Computed values

| formula | space group | functional | R at λ = 450 nm [%] | R at λ = 550 nm [%] | R at λ = 633 nm [%] | R at λ = 650 nm [%] |
|---|---|---|---|---|---|---|
| tetragonal Sr2Rh4Ge3Sb | P-4m2, no. 115 | r²SCAN | 42 | 49 | 60 | 61 |